HSE06-D3(BJ)//r2SCAN+rVV10 predicts that the reaction O-Ni(C5H5)* + HCOOH → O-Ni(O2CH)* + CpH (co-reactant's ligand exchange; following O-H* + NiCp2 → O-Ni(C5H5)* + CpH; the grafted Ni is bonded to one O of the surface) on α-cristobalite SiO2(101) with 4.9 single Si-OH groups per nm² (1.63 nm² cell) (remark: r2SCAN+rVV10 missed its lab check on barriers; a barrierless path may exist; a higher saddle may lie on the way; a spin crossing wasn't calculated) has a forward reaction barrier from the adsorbed state of 1.29 eV, an apparent activation energy (TS relative to the separated reactants) of 0.46 eV and a reverse activation energy from the adsorbed products of 0.58 eV.

HSE06 on r2SCAN geometries predicts that a Ga atom (bonded to 5 O at 1.87 to 2.20 Å) in amorphous mixed oxide of indium, gallium and zinc in the atomic proportions 1:4:1 (defect-free, quenched sample 8) (remark: such values missed their lab check; a learned potential made the glass) has a ⁷¹Ga C_Q of 23.0 MHz.

TASK predicts that O on N's site with added H near the interface of Al2O3 on GaN(0001) (6.2 Å into the GaN from interface 2, the N face, (000-1), of GaN against Al2O3) (remark: one site in one model; one charge is only metastable; the passivant doesn't stay bonded at the defect; the same calculation in HSE06 missed its lab check) has an ε(+2/+1) − E_VBM, GaN of 3.14 eV.

DFT-r2SCAN predicts that an O atom (bonded to 2 In and 1 Ga; 2.54 Å from the defect) at an O vacancy holding one H (charge -1; as H on metal; the missing O was bonded to 2 In, 1 Ga and 1 Zn; nearest metals In at 1.7 Å, Ga at 1.8 Å, Zn at 2.3 Å, In at 2.5 Å and Zn at 3.8 Å) in amorphous mixed oxide of indium, gallium and zinc in the atomic proportions 4:1:1 (remark: such values missed their lab check; a learned potential made the glass; metals trap two of the electrons, and in HSE06 such forms are almost never as stable as charge +1) has an oxygen-17 quadrupolar coupling C_Q of 6.03 MHz and a quadrupolar asymmetry parameter ηQ of 0.20.

PBEsol ΔSCF on r2SCAN+rVV10 geometries predicts that a C atom (in C11H25HfN3; bonded to 3 H and N; C-N 1.47 Å) of reacted HfCp(NMe2)3 (turned into C11H25HfN3 (with H2 from the slab, on O)) on hydroxylated β-Ga2O3(010), with 5.8 terminal OH and 5.8 bridging OH per nm² (coverage 0.73 per nm²) (remark: not checked against measurements; other products may be lower) has a C 1s binding energy shift vs. C bound to 3 H and N in HfCp(NMe2)3 vapor of 0.87 eV.

DFT-r2SCAN predicts that Li at a substitutional site in cubic Ag (silver) [No. 225] (remark: not checked against measurements) has a dissolution energy of Li, referenced to bulk Li of -0.45 eV.

DFT-r2SCAN gives an H atom (of a hydroxyl; nearest O at 0.974 and 1.98 Å; its O has Zn at 2.04 Å (which has 4 O), In at 2.16 Å (6 O), Zn at 2.20 Å (5 O)) at interstitial H (charge +1; as a hydroxyl; nearest metals Zn at 2.4 Å, Zn at 2.5 Å, Zn at 2.5 Å, In at 2.6 Å and Zn at 2.6 Å) in non-crystalline In-Zn oxide of metal composition In:Zn = 1:2 (remark: such values missed their lab check, which had only other elements; a learned potential made the glass) a ²H quadrupolar coupling constant (C_Q) of 0.270 MHz and a quadrupolar asymmetry parameter ηQ of 0.04.

HSE06 ΔSCF on r2SCAN+rVV10 geometries gives a Ti atom (in C8H25N4Ti; bonded to 4 N, and to O of the surface) of reacted Ti(NMe2)4 (turned into C8H25N4Ti (with H from the slab, on O)) on hydroxylated anatase TiO2(001), with 4.7 terminal OH per nm² (coverage 0.78 per nm²) (remark: its lab check passed, but had no case like this; the real surface's full reconstruction is left out; other products may be lower; less sure for a transition metal in a compound) a ΔBE(Ti 2p3/2) vs. the substrate peak of -2.03 eV.

RPBE//rev-vdW-DF2 predicts that the transfer of one hydrogen atom from HCOOH* to the surface, leaving COOH*, on Rh(211) initially covered with 1.7 Cp rings/nm² (1.78 nm² cell) (remark: the barrier may be too high, as the path starts above the reactants' lowest state; the layer rearranges into a higher form than its reference, and a lower one may exist; the search may have missed a lower arrangement of the layer; the saddle is mainly another motion than the bond's breaking; the clean surface's cell may differ in width) has an ETS(covered) − ETS(clean), both relative to the gas phase of 0.69 eV.

r2SCAN ΔSCF gives a Zn–As defect pair (Zn_Ga–As_N) in GaN (gallium nitride) (charge -1, atom: Zn with 3 N at 2.00 Å and 1 As at 2.26 Å, part of the defect) (remark: such values missed their lab check, which had only other elements) a Zn 2p core-level shift with respect to Zn_Ga in the -1 charge state of 0.17 eV, a Zn 2p BE shift due to initial-state effects, relative to the Zn-on-Ga defect at q = -1 of 0.54 eV and a final-state contribution to the Zn 2p core-level shift relative to Zn on the Ga site in charge state -1 of -0.37 eV.

rev-vdW-DF2 gives gaseous Ti2(C7H12N3)4(NtBu)2 (C7H12N3 has SMILES C1CN=C2[N-]CCCN2C1) (from the crystal with space group Pbca, 4 formula units per primitive cell) a permanent electric dipole moment (μ) of 0.00 D, a mean bond length ⟨d(Ti–N)⟩ of 2.134 Å, a mean bond length ⟨d(Ti–C)⟩ of 2.618 Å and a mean bridged Ti-Ti distance of 3.457 Å.

DFT-HSE06 predicts that Au on Si's site next to In on Si's site in diamond cubic Si [Fd-3m] (charge 0, spin 1, about C3v symmetry, nucleus: Au with 3 Si at 2.40 to 2.41 Å and 1 In at 2.75 Å, part of the defect and with the most spin) (remark: transition-metal guests' couplings missed their lab check; the ground state is unsure; the orbital term is left out, and may be large) has a ¹⁹⁷Au principal hyperfine coupling constant of smallest magnitude of -34.1 MHz, an intermediate-magnitude principal value of the ¹⁹⁷Au hyperfine tensor of -34.1 MHz, a ¹⁹⁷Au principal hyperfine coupling constant of largest magnitude of -65.8 MHz and a ¹⁹⁷Au isotropic hyperfine coupling from core spin polarization of -2.54 MHz.